First-principles data

Task: estimate the binary-encounter-Bethe (BEB) theory on G0W0 levels//ωB97X-D3(BJ) result for gaseous WOS2 (name: oxodisulfidotungsten) (remark: not checked against measurements).
Answer: electron-impact ionization rate coefficient (Maxwellian electrons, kT = 2 eV) 5.6e-16 m³/s, electron-impact ionization rate coefficient (Maxwellian electrons, kT = 3 eV) 4.3e-15 m³/s, electron-impact ionization rate coefficient (Maxwellian electrons, kT = 5 eV) 2.5e-14 m³/s and electron-impact ionization rate coefficient (Maxwellian electrons, kT = 10 eV) 1.2e-13 m³/s